1. diamond-cubic Ge, substitutional bismuth, charge +1: PBEsol (remark: the host's gap nearly or wholly closes in this functional) Bi–Ge bond-stretching force constant (4 nearest Ge neighbours) 6.2 eV/Å²